Simulation summary

(0001)-oriented BiO6ScTe surface (space group P-31c, trigonal), against: Si by band alignment (HSE06, as a correction to r²SCAN+rVV10) → barrier for electrons from silicon by HSE06 1.82 eV, barrier for holes from silicon by HSE06 0.54 eV, limiting barrier from silicon by HSE06 0.54 eV